DFT results

r2SCAN+rVV10 predicts that monoclinic P21/c Hf0.5Zr0.5O2 doped with 6.25% Ce on the cation sites (epitaxially strained to the (001) plane of the polar phase at +3% biaxial strain, in its own lowest-energy orientation, single Hf15Zr15Ce2O64 SQS) has a mean Bader charge of Ce of 2.41 e, a mean Bader charge of Hf of 2.72 e, a mean Bader charge of Zr of 2.68 e and a mean Bader charge of O of -1.34 e.
r2SCAN+rVV10 gives Ce-doped tetragonal HfO2 (P42/nmc) with 6.25% of the cation sites substituted (epitaxially strained to the (111) plane of the polar phase at -3% biaxial strain, in its own lowest-energy orientation, single Hf30Ce2O64 SQS) (remark: the tetragonal cell is distorted, and is tetragonal only on average) a mean Bader charge of Ce of 2.41 e, a mean Bader charge of Hf of 2.72 e and a mean Bader charge of O of -1.35 e.